First-principles data

crystal & symmetry & system & functional & result \\
\hline
Li2CaMnF6 & R3 & - & r²SCAN+U & crystal density 3.25 g cm⁻³ \\
hexagonal Fe$_{3}$GaTe$_{2}$ & P6$_{3}$/mmc & - & r²SCAN+rVV10, from the Fermi surface & average plasma frequency 3.09 eV \\
orthorhombic CaTiN$_{2}$ & Pmmn & start: r²SCAN & GW (G₀W₀@r²SCAN) & calculated band gap 1.98 eV \\
monoclinic PdP$_{4}$S$_{5}$ & Cm & - & r²SCAN+rVV10 & crystal density 2.74 g cm⁻³; formation energy ΔE$_{cp}$ relative to the most competing phases 83 meV/atom; cohesive energy E$_{c}$ 3.62 eV/atom \\
cubic Li$_{2}$RuIn & F$\bar{4}$3m & - & r²SCAN & volume per atom 15.4 A^3/atom \\
TiBeP & P-62m & - & r²SCAN & calculated band gap 0.00 eV \\
AlB2-type ScB$_{2}$ & P6/mmm & - & r²SCAN & minimum over directions of the r2SCAN phonon-limited resistivity ρ at 300 K 8.42 μΩ·cm; ρ$_{max}$/ρ$_{min}$ over crystal directions in r2SCAN 1.11; resistivity due to phonon scattering at 77 K, calculated with Ziman's formula 0.22 μΩ·cm; temperature coefficient of resistivity (TCR) due to electron-phonon scattering at 300 K, calculated with r2SCAN 0.56 % per K; Drude relaxation time at 300 K (r2SCAN) 18.1 fs; unscreened plasma frequency ω$_{p}$ from the r²SCAN functional 5.57 eV \\
tetragonal Pd$_{3}$Hg & I4/mmm & - & r²SCAN & 300 K resistivity of 8-nm-wide square nanowires calculated with the r²SCAN functional 24.5 μΩ·cm \\
scheelite-type ThGeO$_{4}$ & - & - & r²SCAN & calculated band gap 4.88 eV \\
trigonal CaTa$_{2}$O$_{6}$ & P$\bar{3}$ & - & r²SCAN, of the electrons alone, at long wavelengths & refractive index 1.986; linear birefringence 0.329 \\
cubic Th$_{2}$SnTe & Fm$\bar{3}$m & - & r²SCAN & crystal density 10.06 g cm⁻³; formation energy ΔE$_{cp}$ relative to the most competing phases 126 meV/atom; cohesive energy E$_{c}$ 5.20 eV/atom; Fermi-level density of states 0.55 per eV per atom \\
rhombohedral YAuO$_{2}$ & R$\bar{3}$m & - & r²SCAN & crystal density 8.00 g cm⁻³; formation energy ΔE$_{cp}$ relative to the most competing phases 60 meV/atom; cohesive energy E$_{c}$ 5.75 eV/atom \\
monoclinic Ba$_{2}$PbWO$_{6}$ & C2/m & - & HSE & heat of formation -2.33 eV/atom \\
C15 LaRh$_{2}$ & - & - & anisotropic Eliashberg theory in r²SCAN & superconducting transition temperature from anisotropic Eliashberg theory with the r2SCAN functional 0.0 K \\
tetragonal LiTlSe$_{2}$ & I$\bar{4}$m2 & - & r²SCAN+rVV10 & crystal density 6.17 g cm⁻³; formation energy ΔE$_{cp}$ relative to the most competing phases 108 meV/atom; cohesive energy E$_{c}$ 2.95 eV/atom \\
tetragonal ZrCuSiP & P4/nmm & - & r²SCAN & volume per atom 15.2 A^3/atom \\